First-principles data

Within r²SCAN+rVV10//rev-vdW-DF2, the reaction HI* → H* + I* on Ru(0001) precovered with 1.3 dmpd per nm² (1.59 nm² cell, dmpd: 2,4-dimethylpentadienyl) (remark: the same calculation in rev-vdW-DF2 missed its lab check on clean surfaces' barriers; any barrier to entering the layer is left out; the saddle is mainly another motion than the bond's breaking) is found to have an apparent activation barrier, referenced to the gas-phase reactant of -0.61 eV.